{"compound": "a Σ5(210) grain boundary in Mo with S for its tight atom", "method": "r2SCAN meta-GGA", "segregation energy per defect [eV]": -2.71, "E_GB [J/m2]": 0.294, "excess volume V_ex [angstrom]": 0.935, "area-specific resistance [fΩ m²]": 1.265}